[r²SCAN] S2 Sb1 Sc4 (Cmcm): C11 = 161 GPa, C12 = 64.9 GPa, C13 = 54.1 GPa, C22 = 125 GPa, C23 = 75.5 GPa, C33 = 149 GPa
[r²SCAN+U] NiCo3F8 (P1): C11 = 144 GPa, C12 = 61.0 GPa, C13 = 55.5 GPa, C22 = 116 GPa, C23 = 53.7 GPa, C33 = 170 GPa
[r²SCAN] strontium ruthenium fluoride SrRuF6 (P-1): C24 = 6.0 GPa, C25 = 5.5 GPa, C26 = 1.2 GPa, C34 = 4.2 GPa, C35 = 4.1 GPa, C36 = 4.3 GPa
[r²SCAN] PdPtSi (P-62m): C11 = 286 GPa, C12 = 218 GPa, C13 = 173 GPa, C33 = 236 GPa, C44 = 95.0 GPa
[r²SCAN] SrPtAl4 (Cmcm): C44 = 50.1 GPa, C55 = 69.2 GPa, C66 = 54.0 GPa
[r²SCAN+rVV10] AuSO4 (Pbca): C11 = 37.6 GPa, C12 = 17.0 GPa, C13 = 19.4 GPa, C22 = 30.4 GPa, C23 = 20.7 GPa, C33 = 48.5 GPa
[r²SCAN] Ba7Pd4Au intermetallic (Cm): C44 = 4.5 GPa, C55 = 9.9 GPa, C66 = 14.9 GPa, C15 = -2.3 GPa, C25 = -0.4 GPa, C35 = 0.7 GPa
[r²SCAN] Sr2Pt3 (Immm): C44 = 26.3 GPa, C55 = 16.7 GPa, C66 = 53.3 GPa
[r²SCAN] Y2Cu3Ga2 intermetallic (C2/m): C46 = -6.2 GPa
[r²SCAN] Ir2ZnAl8 intermetallic (C2/m): C11 = 249 GPa, C12 = 92.8 GPa, C13 = 86.2 GPa, C22 = 182 GPa, C23 = 90.1 GPa, C33 = 258 GPa
[r²SCAN] Er5Ni2Te2 (Cmcm): C44 = 36.3 GPa, C55 = 23.3 GPa, C66 = 34.7 GPa
[r²SCAN] manganese boride Mn5B3 (I4/mcm): C11 = 434 GPa, C12 = 43.6 GPa, C13 = 115 GPa, C33 = 318 GPa, C44 = 183 GPa, C66 = 186 GPa
[r²SCAN] calcium tantalum niobium oxide CaTaNbO6 (P-31c): C11 = 275 GPa, C12 = 142 GPa, C13 = 59.0 GPa, C33 = 110 GPa, C44 = 44.4 GPa, C15 = 13.8 GPa
[r²SCAN+rVV10] C10H16N2S2 (C2/c): C46 = 2.8 GPa
[r²SCAN] Na2Pd(NO2)4 (Pna21): C44 = 15.4 GPa, C55 = 15.8 GPa, C66 = 10.5 GPa
[r²SCAN+U] Co1 Mn2 O24 P6 V3 (P1): C11 = 194 GPa, C12 = 102 GPa, C13 = 97.9 GPa, C22 = 203 GPa, C23 = 96.3 GPa, C33 = 213 GPa
[r²SCAN] In1 S2 Se2 Ta2 (Imm2): C44 = 10.2 GPa, C55 = 55.0 GPa, C66 = 10.3 GPa
[r²SCAN] yttrium nickel silicide Y2Ni2Si (Immm): C11 = 190 GPa, C12 = 83.8 GPa, C13 = 85.9 GPa, C22 = 187 GPa, C23 = 54.5 GPa, C33 = 138 GPa
[r²SCAN+rVV10] BaAgScSe3 (P21/m): C11 = 59.7 GPa, C12 = 31.9 GPa, C13 = 40.1 GPa, C22 = 102 GPa, C23 = 37.3 GPa, C33 = 87.8 GPa
[r²SCAN] Cu5Zn (C2/m): C46 = 0.3 GPa
[r²SCAN] molybdenum arsenide Mo2As3 (C2/m): C44 = 86.7 GPa, C55 = 96.3 GPa, C66 = 109 GPa, C15 = 29.5 GPa, C25 = -9.1 GPa, C35 = -17.7 GPa
[r²SCAN] niobium zinc nitride Nb6Zn6N (Fd-3m): C11 = 318 GPa, C12 = 101 GPa, C44 = 110 GPa
[r²SCAN] BaLa2Ir (R3m): C11 = 46.6 GPa, C12 = 23.3 GPa, C13 = 11.1 GPa, C33 = 25.2 GPa, C44 = 5.9 GPa, C14 = -1.9 GPa
[r²SCAN] CaIn2F8 (C2/m) (remark: elastically unstable): C44 = 20.7 GPa, C55 = 49.1 GPa, C66 = -2.3 GPa, C15 = -6.0 GPa, C25 = -9.1 GPa, C35 = -13.0 GPa